Computed values

| Compound | Space group | Case | Theory | Change of the net moment by a vacancy [μB] |
|---|---|---|---|---|
| Ba3SnSi3Se | Cc | neutral Se vacancy (V_{Se}) | r2SCAN+rVV10 | 0.86 |